First-principles data

1. Hf$_{6}$Sr$_{24}$O$_{35}$Te (210) (P1): DFT-r2SCAN surface energy 0.75 J/m^2
2. AlCdAsTe (R3m): DFT-r2SCAN G 26 GPa, Young's modulus of elasticity 66 GPa
3. half-Heusler BiCoZr: DFT-r2SCAN average volume per atom 19.7 Å³ per atom
4. La13Ga2 (P-1), (012) surface: DFT-r2SCAN (remark: perhaps lowered by a distortion) surface energy 0.75 J/m^2
5. BaBiHf7O16 (P1): DFT-r2SCAN formation energy per atom -3.45 eV/atom
6. Ga8BiAs7 (F-43m), Hf on Ga's site: a hydrogen-like model (on r2SCAN's band mass) (remark: a hydrogen-like estimate) min(E$_{T}$ − E$_{V}$, E$_{C}$ − E$_{T}$) for the deepest defect level in HSE06 0.00 eV, HSE06 depth of the Hf donor level below the CBM 0.00 eV
7. Ni$_{4}$Co$_{2}$U$_{3}$ (Cmcm): DFT-r2SCAN crystal density 13.88 g/cm³, decomposition energy ΔE$_{d}$ (compound minus competing phases) 44 meV per atom, cohesive energy of the solid 5.11 eV/atom, density of states at the Fermi level 0.81 per eV per atom
8. BaCdSiSe4 (Ama2): derived from a search for surface states (r2SCAN) surface-to-bulk band gap ratio (semilocal DFT) 95 %
9. wolframite-type MnMoO4 (P2/c), (010) surface: r2SCAN+U+rVV10 VBM depth below vacuum 6.00 eV
10. ZnCd$_{15}$O$_{16}$ (Im-3m): DFT-HSE06 computed VBM–CBM gap 0.89 eV
11. Os$_{2}$Ta$_{3}$ (010) (Cmm2): DFT-r2SCAN surface energy 2.85 J/m^2
12. L10 FePd (P4/mmm), (101) surface: DFT-r2SCAN E$_{vac}$ − E$_{F}$ 4.61 eV
13. Cu2HgSnTe3S (Cm): DFT-HSE06 computed minimum direct band gap 0.44 eV
14. Zr$_{4}$UN$_{5}$ (I4/m): DFT-r2SCAN formation energy per atom -1.86 eV/atom
15. AlCo$_{2}$B$_{2}$ (Cmmm): DFT-r2SCAN max. atomic moment 0.54 μ_B, saturation magnetic polarisation J$_{s}$ 0.00 T, absolute DOS spin polarization at E$_{F}$ 0.00 %, FM stabilisation energy against the most favourable competing order -7 meV per magnetic atom
16. ZrGe$_{16}$Si$_{15}$S$_{48}$ (P1): r2SCAN+D4 net magnetic moment μ 0.00 μB/atom
17. BiIn$_{2}$Pr (111) (P4/mmm): DFT-r2SCAN E$_{vac}$ − E$_{F}$ 3.84 eV
18. La$_{3}$Si$_{2}$O$_{7}$Cl$_{3}$ (P2$_{1}$): r2SCAN+U ΔSCF, scaled to measurement estimated energy of the first Ce³⁺ 4f–5d absorption band 3.94 eV
19. Ga$_{2}$Ta (Cmcm): DFT-r2SCAN elongation of the equilibrium crystal shape 1.07, Wulff shape flatness 1.06, fraction of the Wulff shape covered by the predominant {hkl} family 44 %, Wulff-shape surface energy Σγ_hkl A$_{hkl}$/ΣA_hkl 1.71 J/m^2, energy of formation of a 5 nm nanocrystal -0.013 eV/atom, Wadell sphericity of the Wulff polyhedron 0.94
20. ZnRu$_{5}$V$_{4}$ (10-17) (R-3m): DFT-r2SCAN surface energy 2.71 J/m^2
21. Ti$_{7}$GeO$_{16}$ (P1): r2SCANh net magnetic moment μ 0.00 μB/atom
22. Mo$_{3}$Fe$_{2}$AgO$_{12}$ (P-1): r2SCAN+U net magnetic moment μ 0.00 μB/atom
23. Y2PbO (I-42d): DFT-r2SCAN average volume per atom 23.9 Å³ per atom
24. VBiPbO$_{5}$ (C2/m): DFT-HSE06 computed VBM–CBM gap 3.69 eV
25. Ag4MnIr3(SO4)8 (P-1): r2SCANh (remark: the magnetic order is undecided) max. atomic moment 3.37 μ_B, saturation magnetic polarisation J$_{s}$ 0.08 T
26. Y3InTe6 (Pnnm): DFT-r2SCAN bulk modulus K 53 GPa
27. SnZrTe$_{4}$ (Cmc2$_{1}$): HSE06+D3 computed minimum direct band gap 0.46 eV, computed energy gap including spin-orbit interaction 0.30 eV, crystal density 6.85 g/cm³, decomposition energy ΔE$_{d}$ (compound minus competing phases) 27 meV per atom
28. Cu$_{2}$Pd$_{5}$Li (I4/mmm): DFT-r2SCAN average volume per atom 13.8 Å³ per atom
29. Hg$_{3}$Tl$_{2}$S$_{4}$ (001) (C2/c): r2SCAN+rVV10 EA (semi-local DFT) 3.48 eV, ionisation potential from a semi-local functional 5.25 eV
30. GaLiGe$_{2}$Se$_{6}$ (Cc): DFT-r2SCAN clamped-ion permittivity ε$_{∞}$ computed with the r2SCAN functional 5.85
31. CaSrGe (Pnma), start: r²SCAN: GW (G0W0@r2SCAN) computed VBM–CBM gap 1.02 eV
32. A15 IrMo$_{3}$ (210): DFT-r2SCAN E$_{vac}$ − E$_{F}$ 4.47 eV